According to SCAN+rVV10, potassium hydrogen fluoride [R-3m, rhombohedral] has an energy of formation of -2.43 eV/atom. Experimentally, KHF2 (tetragonal, I4/mcm) has a formation enthalpy of -928 kJ/mol, or -2.4 eV/atom. According to PET-OMat-S (machine-learned potential), the tantalum cobalt silicide Ta4CoSi [I422, tetragonal] ([110] axis strained uniaxially by -1.6%) has a lowest optical phonon at the zone centre (negative if imaginary) of 74.59 cm⁻¹. According to r²SCAN, MoB [I41/amd] has a lowest optical phonon at the zone centre (negative if imaginary) of 163.4 cm⁻¹. According to HSE, HgSc2Se4 [P-42m] has a density of 4.801 g/cm³, a mean distance to the nearest neighbour of 2.591 Å, a lattice constant a of 5.963 Å, a lattice constant c of 5.898 Å and a mean distance from the Sc site to its 4 nearest neighbours of 2.577 Å. At the GGA-PBEsol level, Rb2SnAs2 [Ibam] shows an energy of formation of -0.40 eV/atom. According to DFT-LDA, cesium tetrafluoroaluminate [P4/mmm, tetragonal] has a lowest optical phonon at the zone centre (negative if imaginary) of 89.49 cm⁻¹. According to r²SCAN, the La-Co-Sn compound La2CoSn [R3m, rhombohedral] (+1.6% equibiaxial strain in (11-20), other strain components zero) (remark: without LO-TO splitting) has a top optical phonon of 177 cm-1. According to GGA-PBEsol, La3LuSe4F4 [Imm2, orthorhombic] has a mean electronic relative permittivity of 5.084 and a long-wavelength refractive index (mean over directions) of 2.255.